Calculated properties

r2SCAN+rVV10//rev-vdW-DF2 run on SiH3N(CH3)2* → SiH2N(CH3)2* + H* step on IrSi(011) with Si termination, axes b < a < c, and 5.1 F per nm² preadsorbed, simulation cell of 1.57 nm² in the surface plane (remark: the same calculation in rev-vdW-DF2 missed its lab check on clean surfaces' barriers; any barrier to entering the layer is left out; only an estimate, as no saddle converged) finished: energy of the transition state relative to the gas-phase reactant = -1.15 eV
r2SCAN+rVV10 run on initially bare Ru(10-10), after adsorbing 13.1 F per nm², removal of one surface atom as RuF5(g), 0.92 nm² cell (remark: not checked against measurements; an upper bound; its electronic state is in doubt; r2SCAN+rVV10's magnetism here may be an artefact) finished: removal energy (at the easiest site found, with any ligands taken from the surface) = 6.23 eV
LAK on r2SCAN geometries run on a-GaZnO (Ga:Zn = 1:1), O atom (bonded to 1 Ga and 2 Zn at 1.81 to 1.98 Å) (the higher in coupling of 2 such), quenched structure 5, no defects (remark: such values missed their lab check; a learned potential made the glass) finished: quadrupole coupling C_Q of ¹⁷O = 4.87 MHz
rev-vdW-DF2 run on CNH2_ads → CNH_ads + H_ads on silicon-terminated Mo5Si3(110) (remark: this method missed its lab check) finished: activation barrier from the adsorbed reactant = 1.50 eV
r2SCAN+rVV10//rev-vdW-DF2 run on SiH3SiH2SiH2* → SiH2SiH2* + SiH3* on the Mo/Si-terminated tetragonal MoSi2(110) surface (remark: not checked against measurements; a bond is so stretched that an adsorbate may be little more than its pieces) finished: reaction energy (each species adsorbed separately) = 0.19 eV
DFT-PBEsol run on a single Al adatom on Ag(111) under 1.5% of biaxial compression (remark: the same calculation in r2SCAN+rVV10 missed its lab check on metal adatoms) finished: adsorption energy from the free atom (negative if bound) = -2.859 eV
binary-encounter-Bethe (BEB) theory on G0W0 levels//ωB97X-D3(BJ) run on gaseous BCl3(SMe2), name: trichloro(dimethyl sulfide)boron (remark: not checked against measurements) finished: electron energy at the peak of the ionization cross section = 68 eV
r2SCAN+rVV10 on rev-vdW-DF2 geometries run on hydroxylated wurtzite ZnO(0001), with 5.6 bridging OH per nm², ordered monolayer of the silanetriol C8H20O3Si (O-H* + R-Si(OH)3 → O-Si(OH)2R* + H2O, R = octyl), coverage 3.7 molecules nm⁻², 2 per surface cell (remark: not checked against measurements; the polar slab has an unscreened field; the silanes aren't cross-linked; protons moved, so the layer isn't quite the equation's product; includes a rearrangement of the surface) finished: reaction energy per molecule (from the uncoated surface and the gas, negative if favourable) = -2.17 eV
PBE0-D3(BJ)//ωB97X-D3(BJ) run on reactant complex of the gas-phase abstraction Rh(EtCp)(CO)2 + NH2 → Rh(cyclo[C(CH2CH2)CHCHCHCH])(CO)2 + NH3, calculated as a doublet (remark: not checked against measurements) finished: enthalpy at 298 K relative to the separated reactants = -12.7 kJ/mol
HSE06-D3(BJ)//r2SCAN+rVV10 run on Si(110) surface with each topmost Si atom bonded to one H atom, etch step (*Si)(*SiH)2SiH + H2O(g) + H2O(g) → (*SiH)2SiH(OH) + *SiH + H2O(g) (H2O breaking the Si-Si back bond, with a second H2O as the proton's relay), periodic slab with a lateral area of 1.25 nm² (remark: its k-points omit Γ, so the gap may be too wide; the saddle covers only a later part of the step) finished: computed gap of the thin slab with its surface states (at the transition state) = 2.22 eV
rev-vdW-DF2 run on interstitial hydrogen beneath the stepped Ir(211) surface, weakest-bound H at 15.1 atoms/nm² (11/cell), most stable site at 2.15–4.3 Å depth, others still adsorbed finished: largest displacement of a host atom (in the cell, from all its H atoms together) = 0.11 Å, strain energy of the host lattice (in the cell, from all its H atoms together) = 0.40 eV
DFT-PBEsol run on zinc-doped Hf0.5Zr0.5O2 in the polar Pca2_1 phase, Zn on 3.12% of cation sites with compensating V_O on 1.56% of O sites, (001) film, +2% biaxial strain, one Zr16Hf15ZnO63 SQS, lowest-barrier unconstrained switching path found, 32 f.u. (remark: not checked against measurements; the path passes a structure below both polar states; its saddle is one of uniform reversal) finished: switching barrier = 15.4 meV per formula unit
r2SCAN+rVV10 run on amorphous GeSe2, reaction Ge-Se + H2O → Ge-OH + H-Se of one molecule with one Ge-Se bond, at one 2.4 Å bond picked as typical, with the attacked Ge bonded to 4 Se, and the leaving Se to 2 Ge at an angle of 101° to the bond, with the molecule beside it, before it reacts (remark: a learned potential made the glass) finished: Bader charge of the attacked Ge = 0.99 e, Bader charge of the leaving Se = -0.55 e, Bader charge of the molecule's O = -1.23 e, Bader charge of the transferred H = 0.59 e
LAK on r2SCAN geometries run on amorphous phase of In-Ga-Zn-O with 4:2:3 cation stoichiometry, In atom (neighbours O at 2.13, 2.17, 2.17, 2.18 and 2.26 Å; H at 2.13 Å; nearest metal In at 2.92 Å; 2.03 Å from the defect) at an O vacancy holding one H (charge 0; as H on metal; the missing O was bonded to 3 In; nearest metals In at 2.0 Å, In at 2.0 Å, In at 2.3 Å, Zn at 2.8 Å and Zn at 3.0 Å) (remark: not checked against measurements; a learned potential made the glass; it may ionize in a larger cell; the isotropic part lacks core polarization; this form is never the stable one in HSE06) finished: isotropic ¹¹⁵In hyperfine coupling = 97.0 MHz, principal ¹¹⁵In hyperfine value (smallest in size) = 83.0 MHz, principal ¹¹⁵In hyperfine value (middle in size) = 87.0 MHz, principal ¹¹⁵In hyperfine value (largest in size) = 120 MHz
DFT-r2SCAN run on amorphous Ga-Zn oxide (Ga:Zn = 2:1), O atom (bonded to 3 Ga; 3.49 Å from the defect) at an O vacancy (charge +2; the missing O was bonded to 2 Ga and 2 Zn; nearest metals Ga at 2.1 Å, Zn at 2.2 Å, Ga at 2.4 Å, Ga at 3.5 Å and Zn at 3.5 Å) (remark: not checked against measurements; a learned potential made the glass; includes a lasting rearrangement of the glass; without the cell's charged background, about 0.2 eV higher per unit of positive charge; with the core hole its sign may differ) finished: initial-state O 1s binding-energy shift (relative to its element's mean in the defect-free film) = 0.39 eV, initial-state O 1s binding-energy shift (relative to the same atom without the defect) = 0.79 eV
DFT-r2SCAN run on Sn-doped wurtzite ZnO with Sn on 2.08% of cation sites and charge-compensating vacancies on 2.08% of cation sites, relaxed lattice parameters and positions (zero stress), one Zn46SnO48 SQS, no configurational averaging (remark: not checked against measurements) finished: static permittivity perpendicular to c (at fixed strain) = 9.03, static permittivity along c (at fixed strain) = 10.05
DFT-r2SCAN run on wurtzite GaN (P63mc), In on Ga's site next to interstitial Li, charge +1 finished: Bader charge of Ga (mean over 3 atoms 3.8 Å from the defect's centre) = 1.57 e, Bader charge of N (one atom 4.4 Å from the defect's centre) = -1.62 e
RPBE on r2SCAN+rVV10 geometries run on shorted FeCAP made of (001)-oriented Pca21 HfO2 and (111)-oriented, titanium-terminated TiN electrodes, 8 cation planes thick, rock-salt TiN strained to fit the film, abrupt single-domain model, polarization counted from cubic fluorite, with 1 O removed for each outermost cation at its top interface, polarized toward the top interface (remark: not checked against measurements) finished: out-of-plane electric field in the film (negative if it opposes the polarization) = -3.7 MV/cm
r2SCAN with HSE06 band edges run on cubic strontium titanium trioxide, Be at the Ti position (Be(Ti)), under the most favourable growth conditions for the dopant, Δμ_Be = -4.85 eV and Δμ_Ti = -8.87 eV relative to the elemental phases (remark: not checked against measurements) finished: formation energy with Fermi level at valence band top (charge +2) = 1.04 eV, formation energy with Fermi level at valence band top (charge +1) = 2.05 eV, formation energy with Fermi level at valence band top (charge 0) = 3.14 eV, formation energy with Fermi level at valence band top (charge -2) = 5.02 eV, formation energy with Fermi level in mid gap = 1.69 eV
ωB97X-D3(BJ) run on gas-phase protonolysis transition state [AlH(CH3)2 + CH3C(O)OH → AlH(CH3C(O)O)(CH3) + CH4], singlet pathway finished: Al-C distance (breaking bond) = 2.10 Å, Al-C Mayer bond order (breaking bond) = 0.68, H-O distance (breaking bond) = 1.19 Å, H-O Mayer bond order (breaking bond) = 0.52, Al-O distance (forming bond) = 1.88 Å, Al-O Mayer bond order (forming bond) = 0.64
LDA on r2SCAN+rVV10 geometries run on a free-standing (0001) film of 7 cation layers cut from wurtzite (P63mc) GaN, 2×2 cell, with 3 × (OH⁻ added on the positive face and H⁺ added on the negative face), doped with 1 In for Ga per 35 Å² cell, dopants in the outermost cation layer at the polarization's positive face (remark: not checked against measurements) finished: solution energy (taking up wurtzite InN and giving off wurtzite GaN) = -0.875 eV per In
PBE0-D3(BJ)/SMD//B3LYP-D4 run on HOCl + Ge(OH)3(SiH3) → HCl + Ge(OH)3(OSiH3) (in water), 1 M undissociated species in pure water, implicit solvent only (remark: checked against only a few measurements) finished: Gibbs energy of reaction at 25 °C = -341.5 kJ/mol
r2SCAN ΔSCF run on amorphous phase of In-Ga-Zn-O with 1:4:1 cation stoichiometry, Ga atom (with a share of the trapped electrons; neighbours O at 1.83, 1.98 and 2.03 Å; nearest metal In at 2.71 Å; 1.55 Å from the defect) at an O vacancy (charge 0; the missing O was bonded to 1 In and 2 Ga; nearest metals In at 1.2 Å, Ga at 1.6 Å, Ga at 3.2 Å, Ga at 3.3 Å and Ga at 3.4 Å) (remark: not checked against measurements; a learned potential made the glass; includes a lasting rearrangement of the glass) finished: core-level Ga 2p binding-energy shift (relative to its element's mean in the defect-free film) = -0.46 eV
DFT-r2SCAN run on amorphous Ga2O3, O atom (bonded to 3 Ga; 3.10 Å from the defect) at an O vacancy (charge +2; the missing O was bonded to 3 Ga; nearest metals Ga at 2.0 Å, Ga at 2.2 Å, Ga at 2.6 Å, Ga at 3.1 Å and Ga at 3.4 Å) (remark: such values missed their lab check; a learned potential made the glass) finished: quadrupole coupling C_Q of ¹⁷O = 5.92 MHz, field-gradient asymmetry η = 0.35